r2SCAN predicts that TiN (Fm-3m) (under a constant hydrostatic pressure of 8 GPa, in tension along [111], other stresses relaxed, stress and strain counted from the hydrostatic state) has a transverse strain perpendicular to the loading direction and to [1$\bar{1}$0] at 15% tensile strain of -2.9 % and a transverse strain perpendicular to the loading direction and to [1$\bar{1}$0] at 17.5% tensile strain of -3.3 %.
r2SCAN gives iridium (Ir) (Fm$\bar{3}$m) ([111] compression with full transverse and shear relaxation) a transverse strain along [1$\bar{1}$0] at 0.8% compressive strain of 0.2 %, a transverse strain along [1$\bar{1}$0] at 2% compressive strain of 0.4 %, a transverse strain along [1$\bar{1}$0] at 4% compressive strain of 1.0 %, a transverse strain along [1$\bar{1}$0] at 6% compressive strain of 1.6 % and a transverse strain along [1$\bar{1}$0] at 8% compressive strain of 2.3 %.
PBEsol predicts that cobalt metal (Co) (P6$_{3}$/mmc) ([0001] compression with full transverse and shear relaxation) has a transverse strain along [2$\bar{1}$$\bar{1}$0] at 0.8% compressive strain of 0.2 %, a transverse strain along [2$\bar{1}$$\bar{1}$0] at 2% compressive strain of 0.5 %, a transverse strain along [2$\bar{1}$$\bar{1}$0] at 4% compressive strain of 1.0 %, a transverse strain along [2$\bar{1}$$\bar{1}$0] at 6% compressive strain of 1.6 %, a transverse strain along [2$\bar{1}$$\bar{1}$0] at 8% compressive strain of 2.4 % and a transverse strain along [2$\bar{1}$$\bar{1}$0] at 10% compressive strain of 3.3 %.
r2SCAN predicts that indium monophosphide (InP) (F$\bar{4}$3m) (uniaxial tension along [100] superimposed on a constant hydrostatic tensile stress of 2 GPa, other stress components relaxed, stress and strain relative to the hydrostatic state) has a transverse strain perpendicular to the loading direction and to [010] at 1% tensile strain of -0.3 %, a transverse strain perpendicular to the loading direction and to [010] at 2.5% tensile strain of -0.8 %, a transverse strain perpendicular to the loading direction and to [010] at 5% tensile strain of -1.5 %, a transverse strain perpendicular to the loading direction and to [010] at 7.5% tensile strain of -2.2 %, a transverse strain perpendicular to the loading direction and to [010] at 10% tensile strain of -2.8 % and a transverse strain perpendicular to the loading direction and to [010] at 12.5% tensile strain of -3.3 %.
r2SCAN predicts that an ordered alloy with Mg substituting for 1 of 8 Ga atoms in gallium monoarsenide (GaAs) (F$\bar{4}$3m) (neutral Ga$_{7}$MgAs$_{8}$ supercell, space group F$\bar{4}$3m, uniaxial tension along [111], all other stress components relaxed) has a transverse strain perpendicular to the loading direction and to [1$\bar{1}$0] at 14.4% tensile strain of -2.3 %, a transverse strain perpendicular to the loading direction and to [1$\bar{1}$0] at 15% tensile strain of -2.3 %, a transverse strain perpendicular to the loading direction and to [1$\bar{1}$0] at 15.6% tensile strain of -2.4 %, a transverse strain perpendicular to the loading direction and to [1$\bar{1}$0] at 16.2% tensile strain of -2.4 % and a transverse strain perpendicular to the loading direction and to [1$\bar{1}$0] at 17.5% tensile strain of -2.4 %.
r2SCAN gives Si (Fd-3m) (in tension along [211], other stresses relaxed) a lateral strain in the [01$\bar{1}$] direction at 1% elongation of -0.2 %, a lateral strain in the [01$\bar{1}$] direction at 2.5% elongation of -0.6 %, a lateral strain in the [01$\bar{1}$] direction at 5% elongation of -1.1 %, a lateral strain in the [01$\bar{1}$] direction at 7.5% elongation of -1.4 %, a lateral strain in the [01$\bar{1}$] direction at 10% elongation of -1.8 % and a lateral strain in the [01$\bar{1}$] direction at 12.5% elongation of -2.0 %.
r2SCAN gives moly disilicide (MoSi$_{2}$) (I4/mmm) (C11b-type, [110] compression, transverse and shear stresses relaxed) a transverse strain ε$_{⊥}$ orthogonal to [001] and the load under an applied compressive strain of 0.8% of 0.1 %, a transverse strain ε$_{⊥}$ orthogonal to [001] and the load under an applied compressive strain of 2% of 0.2 %, a transverse strain ε$_{⊥}$ orthogonal to [001] and the load under an applied compressive strain of 4% of 0.4 %, a transverse strain ε$_{⊥}$ orthogonal to [001] and the load under an applied compressive strain of 6% of 0.7 %, a transverse strain ε$_{⊥}$ orthogonal to [001] and the load under an applied compressive strain of 8% of 0.9 % and a transverse strain ε$_{⊥}$ orthogonal to [001] and the load under an applied compressive strain of 10% of 1.2 %.
r2SCAN predicts that Ta (Im-3m) (in tension along [100], other stresses relaxed) has a transverse strain perpendicular to the loading direction and to [010] at 15% tensile strain of -5.0 %, a transverse strain perpendicular to the loading direction and to [010] at 16.4% tensile strain of -5.4 %, a transverse strain perpendicular to the loading direction and to [010] at 17.5% tensile strain of -5.8 %, a transverse strain perpendicular to the loading direction and to [010] at 18.1% tensile strain of -6.0 %, a transverse strain perpendicular to the loading direction and to [010] at 18.8% tensile strain of -6.2 % and a transverse strain perpendicular to the loading direction and to [010] at 20% tensile strain of -6.7 %.
r2SCAN gives Rh (Fm-3m) (in tension along [100], other stresses relaxed) (remark: run without spin, though a magnetic state lies lower at the highest stress) a lateral strain in the [010] direction at 1% elongation of -0.3 %, a lateral strain in the [010] direction at 2.5% elongation of -0.7 %, a lateral strain in the [010] direction at 5% elongation of -1.3 %, a lateral strain in the [010] direction at 7.5% elongation of -1.9 % and a lateral strain in the [010] direction at 10% elongation of -2.5 %.
r2SCAN gives gallium mononitride (GaN) (P6$_{3}$mc) (wurtzite, uniaxial tension along [2$\bar{1}$$\bar{1}$3], all other stress components relaxed) a transverse strain perpendicular to the loading direction and to [01$\bar{1}$0] at 15% tensile strain of -5.4 %, a transverse strain perpendicular to the loading direction and to [01$\bar{1}$0] at 17.5% tensile strain of -6.4 %, a transverse strain perpendicular to the loading direction and to [01$\bar{1}$0] at 20% tensile strain of -7.4 %, a transverse strain perpendicular to the loading direction and to [01$\bar{1}$0] at 21.2% tensile strain of -7.7 % and a transverse strain perpendicular to the loading direction and to [01$\bar{1}$0] at 22.5% tensile strain of -5.2 %.
r2SCAN predicts that AlN (P63mc) (wurtzite structure, in tension along [2-1-13], other stresses relaxed) has a transverse strain perpendicular to the loading direction and to [01$\bar{1}$0] at 15% tensile strain of -5.3 %, a transverse strain perpendicular to the loading direction and to [01$\bar{1}$0] at 17.5% tensile strain of -6.4 %, a transverse strain perpendicular to the loading direction and to [01$\bar{1}$0] at 20% tensile strain of -7.8 %, a transverse strain perpendicular to the loading direction and to [01$\bar{1}$0] at 22.5% tensile strain of -9.3 %, a transverse strain perpendicular to the loading direction and to [01$\bar{1}$0] at 24.2% tensile strain of -11.0 % and a transverse strain perpendicular to the loading direction and to [01$\bar{1}$0] at 25% tensile strain of -11.7 %.
r2SCAN predicts that elemental ruthenium (Ru) (P6$_{3}$/mmc) (under uniaxial tension along [2$\bar{1}$$\bar{1}$0], all other stress components relaxed) has a transverse strain perpendicular to the loading direction and to [0001] at 13.8% tensile strain of -3.8 % and a transverse strain perpendicular to the loading direction and to [0001] at 15% tensile strain of -4.3 %.
r2SCAN predicts that carbon (C) (Fd$\bar{3}$m) (under uniaxial tension along [100], all other stress components relaxed) has a transverse strain perpendicular to the loading direction and to [010] at 1% tensile strain of -0.1 %, a transverse strain perpendicular to the loading direction and to [010] at 2.5% tensile strain of -0.2 %, a transverse strain perpendicular to the loading direction and to [010] at 5% tensile strain of -0.3 %, a transverse strain perpendicular to the loading direction and to [010] at 7.5% tensile strain of -0.4 %, a transverse strain perpendicular to the loading direction and to [010] at 10% tensile strain of -0.4 % and a transverse strain perpendicular to the loading direction and to [010] at 12.5% tensile strain of -0.4 %.
r2SCAN predicts that cobalt disilicide (CoSi$_{2}$) (Fm$\bar{3}$m) (CaF2 prototype, tensile axis ∥ [111], constant hydrostatic P = 8 GPa, other σ$_{ij}$ relaxed, σ = ε = 0 under pressure alone) (remark: the structure may change to another form before the highest stress; past the first instability in r2SCAN) has a lateral strain in the [1$\bar{1}$0] direction at 25% elongation of -5.9 %, a lateral strain in the [1$\bar{1}$0] direction at 27.5% elongation of -6.4 %, a lateral strain in the [1$\bar{1}$0] direction at 30% elongation of -6.8 %, a lateral strain in the [1$\bar{1}$0] direction at 32.5% elongation of -7.4 % and a lateral strain in the [1$\bar{1}$0] direction at 35% elongation of -8.0 %.
r2SCAN predicts that NiSi (Pnma) (MnP-type structure, axes b < a < c, in tension along [100], other stresses relaxed) (remark: past the peak, where the crystal may have given way) has a lateral strain in the [010] direction at 4.4% elongation of -4.6 %.
r2SCAN gives ruthenium monoaluminide (RuAl) (Pm$\bar{3}$m) ([111] compression with full transverse and shear relaxation) a transverse strain ε$_{⊥}$ orthogonal to [1$\bar{1}$0] and the load under an applied compressive strain of 0.8% of 0.2 %, a transverse strain ε$_{⊥}$ orthogonal to [1$\bar{1}$0] and the load under an applied compressive strain of 2% of 0.5 %, a transverse strain ε$_{⊥}$ orthogonal to [1$\bar{1}$0] and the load under an applied compressive strain of 4% of 1.0 %, a transverse strain ε$_{⊥}$ orthogonal to [1$\bar{1}$0] and the load under an applied compressive strain of 6% of 1.5 %, a transverse strain ε$_{⊥}$ orthogonal to [1$\bar{1}$0] and the load under an applied compressive strain of 8% of 2.0 % and a transverse strain ε$_{⊥}$ orthogonal to [1$\bar{1}$0] and the load under an applied compressive strain of 10% of 2.5 %.